Calculated properties

* otherwise hydrogen-covered silicon (001)-(2×1) surface with SB steps in the rebonded configuration, reaction Ge2H6(g) → Ge2H5* + H* (dissociative adsorption) at two neighbouring rebonded atoms at a step's foot (bare Si and bare Si), 4.73 nm² cell: transition-state theory on RPBE//r2SCAN+rVV10 (remark: r2SCAN+rVV10 missed its lab check on barriers; the saddle may be that of another motion) common logarithm of the barrier-crossing frequency per free site, in s⁻¹, from the gas at 1 Torr and 400 °C 1.1, common logarithm of the barrier-crossing frequency per free site, in s⁻¹, from the gas at 1 Torr and 600 °C 1.2, common logarithm of the barrier-crossing frequency per free site, in s⁻¹, from the gas at 1 Torr and 800 °C 1.3, common logarithm of the barrier-crossing frequency per free site, in s⁻¹, from the gas at 1 Torr and 1000 °C 1.4